Calculated properties

Q: What does DFT-LDA give for Co₂TiSi₂ (cobalt titanium silicide) (space group I4/mmm)?
A: The mean density of states in a window of roughly ±0.2 eV centred on EF is 0.533 states/eV per atom.